Computed values

compound, space group, system, functional, shear modulus (Hill average) [GPa], Young's modulus (Hill average) [GPa], Poisson's ratio (Hill average), longitudinal speed of sound in a polycrystal [km/s], transverse speed of sound in a polycrystal [km/s], elastic Debye temperature [K]
Cu2ZnIn2Se5, Cm, on the lattice of Cu2CdIn2Se5, PBEsol, 23.82, 61.70, 0.295, 3.875, 2.089, 237.9